trigonal mercury cadmium nickel fluoride HgCdNiF6 (space group #163) by DFT-HSE06 => calculated least direct gap 3.51 eV, calculated band gap with spin-orbit coupling 3.44 eV
rhombohedral lanthanum cadmium cobalt oxide La2CdCoO6 (space group #148) by DFT-HSE06 => calculated least direct gap 2.77 eV
triclinic C6H4F8N2P4 (space group #2) by DFT-HSE06 => calculated least direct gap 5.20 eV, calculated band gap with spin-orbit coupling 5.15 eV
(H5O2)(BF4) (space group P21/c) by DFT-HSE06 => calculated least direct gap 9.22 eV, calculated band gap with spin-orbit coupling 9.19 eV